Computed values

tetragonal SnCuPd2 [I4/mmm, tetragonal], (010) biaxial strain, ε = -1.5% by DFT-r2SCAN → strain perpendicular to the (010) plane 2.661 %